Calculated properties

Within r²SCAN, Sc4In2O9 (P-3c1, #165) is found to have an isochoric specific heat at 298 K of 0.524 J/(g K).

Within r2SCAN+rVV10, Na2Cd3Br8 (C2/m, #12) is found to have an isochoric specific heat at 298 K of 0.309 J/(g K).